First-principles data

According to LDA, the (111) surface of vacancy-ordered double perovskite Cs2SnCl6 [Fm-3m] (6.2 Å film) (remark: doubtful: it includes the strain energy of another functional's geometry) has a surface energy σ of 0.12 J/m^2.
At the PBEsol level, Hf2NiCu [Amm2] shows a volume of 16.1 Å^3/atom.
At the LDA level, selenium incorporated on the phosphorus sublattice (4-fold site) in molybdenum diphosphide [No. 36] (1 out of 24) shows an average DOS within approximately ±0.4 eV of the Fermi level of 0.186 states/eV per atom.
According to EAM (force field), the (100) surface of TaNiAl2 [I-4m2] (3.8 Å film) has a surface energy σ of 1.28 J/m^2.
According to r2SCAN, chlorine incorporated on the selenium sublattice (6-fold site) in a sheet of Bi$_3$Se$_4$ (1 out of 16) has a work function of 4.67 eV.
According to r2SCAN, Ba$_2$F$_2$ClI [No. 99] has a highest phonon frequency at q = 0 for the cell used in the calculation of 308.7 cm^-1.
According to LAK, GaAlN$_2$ [No. 156] has a calculated max. energy gap near E$_F$ of 3.829 eV and a calculated E$_{gap}$ (HOMO-LUMO) of 3.829 eV.
According to PBE, a neutral Mg vacancy in MgZn3S2Se2 [P3m1] (32-atom cell) (remark: doubtful) has a total magnetic moment per cell of 0.217 μ_B and a maximum spin magnetic moment on a single atom of 0.041 μ_B.
At the r2SCAN level, the (11$\bar{2}$0) facet of NaSnN [No. 186] (5.0-Å-thick slab) shows a calculated VBM–CBM gap of 0.92 eV.
At the PBEsol level, the (110) facet of cesium strontium chloride [No. 63] (16.5-Å-thick slab) shows a mean NN distance of 2.927 Å, a slab thickness d between the centres of the outermost atoms of 14.76 Å and a shortest interatomic distance of 2.732 Å.
According to LDA, gold incorporated on the palladium sublattice in Co$_2$Pd [No. 187] (dopant: Au, 25%) has an average DOS within approximately ±0.4 eV of the Fermi level of 1.088 states/eV per atom, a DOS spin polarization near E$_F$ of -60.44 %, a total magnetic moment per cell of 14.44 μ_B and a maximum spin magnetic moment on a single atom of 1.870 μ_B.
According to LDA, Sr$_2$TiMnO$_6$ [No. 87] has a maximum spin magnetic moment on a single atom of 2.242 μ_B.
At the PBEsol level, the (10$\bar{1}$0) facet of Ti$_2$Ga [No. 194] (3.9-Å-thick slab) shows a work function of 4.02 eV.
According to PBE, Mg3ZnN [R-3m] has a unit-cell edge length a of 6.064 Å and a lattice parameter c of 7.420 Å.
At the PET-OMat-S (machine-learned potential) level, the (010) facet of PtNiSi$_2$ [No. 26] (11.6-Å-thick slab) shows a surface energy σ of 1.83 J/m^2.
At the PBEsol level, a neutral iron monovacancy in sodium iron arsenide [No. 129] (24-atom host supercell, chemical potentials taken from the elemental phases) shows a formation enthalpy of 0.78 eV.
At the PBE level, ZrTi$_2$N$_3$ [No. 164] shows a calculated VBM–CBM gap of 0.00 eV.
According to LAK, CoIr$_2$Ni$_5$Si$_8$ [No. 6] has an average DOS within approximately ±0.4 eV of the Fermi level of 0.268 states/eV per atom.
According to PBEsol, the (010) facet of NbAl [No. 65] (19.3-Å-thick slab) has an average DOS within approximately ±0.2 eV of the Fermi level of 0.494 states/eV per atom.
At the r2SCAN+SOC level, the (010) facet of PtPdSi$_2$ [No. 26] (6.0-Å-thick slab) shows an average DOS within approximately ±0.2 eV of the Fermi level of 0.469 states/eV per atom.
According to r2SCAN, a film with its surfaces parallel to the (001) planes of HfZrSi$_2$ (around 12 Å in thickness, indices relative to the ordered structure's axes) has an average DOS within approximately ±0.2 eV of the Fermi level of 0.538 states/eV per atom.
At the PBEsol level, PZT 50/50 [No. 225] shows a hole conductivity effective mass (directional harmonic mean) of 0.437 m0, an arithmetic mean of the Voigt and Reuss shear moduli of 23.29 GPa, a VRH Young's modulus of 66.99 GPa, an elastic constant C$_{11}$ of 322.4 GPa, an elastic constant C$_{12}$ of 108.9 GPa and an elastic constant C$_{44}$ of 1.73 GPa. As measured, PbZr0.5Ti0.5O3 (alloy) has a shear modulus of 30 GPa (ceramic, sample possibly porous).
At the PBE+D2 level, the (100) facet of sodium nitrite [No. 44] (8.9-Å-thick slab) shows an ionization potential (IP) of 5.39 eV.
According to PBE, a two-dimensional structure of 2H-WSSe (3L) (remark: doubtful) has an electron affinity of 5.37 eV.